We ran r²SCAN shifted to the HSE06 gap on K$_3$Sb$_7$O$_9$S$_3$ (space group No. 173) and found that its refractive index at 589 nm (across c) is 2.39 and its refractive index at 589 nm (along c) is 2.35.
We ran r2SCAN on WSc$_6$Sb$_2$ (space group No. 189) and found that its permittivity at 633 nm (ε1) is -4.1 and its permittivity at 633 nm (ε2) is 22.